{"formula": "freestanding (011)-oriented ZrO₂ thin film 8 cation layers thick, cut from the ferroelectric orthorhombic Pca2_1 phase", "case": "polar axis c, with 4 H2O taken up on each face and 1 × (H⁺ taken off on the positive face and H⁺ added on the negative face) per 38 Å² cell", "xc": "r²SCAN+rVV10", "remark": "not checked against measurements", "surface stress along the cell's 5.27 Å edge (positive if tensile) [N/m]": -0.86, "surface stress perpendicular to the cell's 5.27 Å edge (positive if tensile) [N/m]": 0.51, "magnitude of the shear surface stress along the cell's 5.27 Å edge [N/m]": 0.19}